Calculated properties

EuRu$_{2}$P$_{2}$ [I4/mmm] by DFT-r2SCAN => bulk modulus B$_{0}$ 90 GPa
In$_{2}$AlAsSe$_{3}$ [Cm] by r2SCAN+rVV10 => bulk modulus B$_{0}$ 38 GPa